DFT results

CaHgC2O6 in R-3 was studied in r2SCAN meta-GGA, where its density equals 4.88 g/cm³, its energy above competing phases equals -4 meV/atom and its cohesive energy equals 5.21 eV/atom.

Ti6CN in P-31c was studied in r2SCAN meta-GGA, where its density equals 4.61 g/cm³, its energy above competing phases equals 58 meV/atom, its cohesive energy equals 5.84 eV/atom and its states at Fermi level equals 0.75 per eV per atom.

Within r²SCAN+rVV10, BiSnSe2F in P4/nmm is found to have a density of 6.99 g/cm³, an energy above competing phases of 75 meV/atom and a cohesive energy of 3.44 eV/atom.

Within r2SCAN meta-GGA, CdSc2S4 (cadmium scandium sulfide) in Fd-3m is found to have a density of 3.52 g/cm³, an energy above competing phases of -22 meV/atom and a cohesive energy of 4.80 eV/atom.

the Pt-Cu compound Pt3Cu2 in I4/mmm (spin polarisation off) was studied in r2SCAN meta-GGA, where its density equals 17.11 g/cm³, its cohesive energy equals 5.09 eV/atom and its states at Fermi level equals 1.059 per eV per atom.

Cd3V2O8 (cadmium vanadium oxide) in Pmc21 was studied in r2SCAN meta-GGA, where its density equals 5.17 g/cm³, its energy above competing phases equals 20 meV/atom and its cohesive energy equals 4.73 eV/atom.

Within r2SCAN meta-GGA, MgB4 (magnesium boride) in Pnma is found to have a density of 2.53 g/cm³, an energy above competing phases of -5 meV/atom and a cohesive energy of 5.45 eV/atom. In the lab, MgB4 (Pnma) shows a density of 2.495 g/cm³ (pycnometry).

Sn2WO5 (tin tungsten oxide) in P21/c was studied in r²SCAN+rVV10, where its density equals 6.36 g/cm³, its energy above competing phases equals 29 meV/atom and its cohesive energy equals 5.59 eV/atom.

MgZn26S27 (magnesium zinc sulfide) in F-43m was studied in r²SCANh, where its density equals 4.04 g/cm³ and its energy above competing phases equals 3 meV/atom.

Within r2SCAN meta-GGA, Cu15Al4Ge (copper aluminum germanide) in P4/mmm is found to have a density of 7.76 g/cm³, an energy above competing phases of 18 meV/atom, a cohesive energy of 3.98 eV/atom and a states at Fermi level of 0.26 per eV per atom.

Al36CN36 in Cm was studied in r2SCAN meta-GGA, where its density equals 3.25 g/cm³ and its cohesive energy equals 5.76 eV/atom.

LuSi (lutetium silicide) in Cmcm was studied in r2SCAN meta-GGA, where its density equals 8.45 g/cm³, its energy above competing phases equals -79 meV/atom, its cohesive energy equals 5.33 eV/atom and its states at Fermi level equals 0.42 per eV per atom. In experiments on it, the density is 8.461 g/cm³ (X-ray).

Within r²SCAN+rVV10, Ag2HgGeTe2Se2 in C2 is found to have a density of 6.59 g/cm³, an energy above competing phases of 30 meV/atom and a cohesive energy of 2.83 eV/atom.

Ba24Nb15O64S in R3m was studied in r2SCAN meta-GGA, where its density equals 5.30 g/cm³, its energy above competing phases equals 48 meV/atom, its cohesive energy equals 6.27 eV/atom and its states at Fermi level equals 0.18 per eV per atom.

CaY2O4 (calcium yttrium oxide) in Fd-3m was studied in r²SCAN+rVV10, where its density equals 4.27 g/cm³, its energy above competing phases equals 67 meV/atom and its cohesive energy equals 6.86 eV/atom.

Within r2SCAN meta-GGA, Hf2Mo2C3 (hafnium molybdenum carbide) in R-3m is found to have a density of 11.17 g/cm³, an energy above competing phases of 69 meV/atom, a cohesive energy of 7.30 eV/atom and a states at Fermi level of 0.41 per eV per atom.

Mg4ReIn8Sn3As16 in I-4m2 was studied in r²SCAN+rVV10, where its density equals 5.23 g/cm³, its energy above competing phases equals 83 meV/atom and its cohesive energy equals 3.29 eV/atom.

Within r2SCAN meta-GGA, D022 ZrAl3 in I4/mmm is found to have a density of 4.10 g/cm³, a cohesive energy of 4.61 eV/atom and a states at Fermi level of 0.313 per eV per atom. When ZrAl3 (tetragonal, I4/mmm) is measured, the density is 4.1 g/cm³.

InAl31N32 (indium aluminum nitride) in P-43m was studied in r2SCAN meta-GGA, where its density equals 3.44 g/cm³, its energy above competing phases equals 33 meV/atom and its cohesive energy equals 5.72 eV/atom.

Within DFT (PBEsol), BaCu2SnSe4 (barium copper tin selenide) in Ama2 is found to have a density of 5.66 g/cm³ and an energy above competing phases of -1 meV/atom. When BaCu2SnSe4 (Ama2) is measured, the density is 5.555 g/cm³ (orthorhombic, calculated from X-ray cell).

In8Ag8OTe7Se8 in C2 was studied in HSEsol, where its density equals 6.05 g/cm³ and its energy above competing phases equals 61 meV/atom.

Ti3HSiO in Cmcm was studied in r2SCAN meta-GGA, where its density equals 4.70 g/cm³, its cohesive energy equals 5.37 eV/atom and its states at Fermi level equals 0.514 per eV per atom.

Tl3ErSe3 (thallium erbium selenide) in R-3 was studied in r2SCAN meta-GGA, where its density equals 7.50 g/cm³ and its energy above competing phases equals 52 meV/atom.

CdZn7O8 in Cm was studied in r2SCAN meta-GGA, where its density equals 5.89 g/cm³, its energy above competing phases equals 27 meV/atom and its cohesive energy equals 3.69 eV/atom.

Within r²SCAN+rVV10, β-AgVO3 in Cm is found to have a density of 5.62 g/cm³, an energy above competing phases of -14 meV/atom and a cohesive energy of 5.20 eV/atom. As measured, AgVO3 (orthorhombic) has a density of 5200 kg/m³, or 5.2 g/cm³.

Within r2SCAN meta-GGA, Rh2O3(II)-type In2O3 is found to have a density of 7.47 g/cm³, an energy above competing phases of 39 meV/atom and a cohesive energy of 4.48 eV/atom. When In2O3 (Ia-3) is measured, the cohesive energy is 4.49 eV per atom. When In2O3 (cubic, Ia-3) is measured, the density is 7040 kg/m³.

body-centered cubic Nb was studied in r²SCAN+rVV10, where its density equals 8.64 g/cm³, its cohesive energy equals 6.77 eV/atom and its states at Fermi level equals 1.401 per eV per atom. As measured, it has a density of 8.57 g/cm³ (bc cubic, 293 K) and a cohesive energy of 7.47 eV per atom (sublimation energy).

Within DFT (PBEsol), Y3Zr2Sb3 in P63/mcm is found to have a density of 6.95 g/cm³, an energy above competing phases of -13 meV/atom and a states at Fermi level of 0.54 per eV per atom.

Within r2SCAN meta-GGA, CsDyZnSe3 (cesium dysprosium zinc selenide) in Cmcm is found to have a density of 5.43 g/cm³ and an energy above competing phases of -32 meV/atom. Measurements on CsDyZnSe3 (Cmcm) find a density of 5.59 g/cm³ (orthorhombic, 153 K, X-ray density from lattice parameters).

Within r²SCAN+rVV10, LaSnSe3 in P21/c is found to have a density of 5.77 g/cm³, an energy above competing phases of 151 meV/atom and a cohesive energy of 4.42 eV/atom.

Within vdW-DF-cx, scheelite-type BaMoO4 in I41/a is found to have a density of 4.99 g/cm³ and an energy above competing phases of -80 meV/atom. When it is measured, the density is 4.975 g/cm³ (298 K).

L21 AlVNi2 was studied in DFT (PBEsol), where its density equals 6.89 g/cm³, its energy above competing phases equals 57 meV/atom and its states at Fermi level equals 0.90 per eV per atom.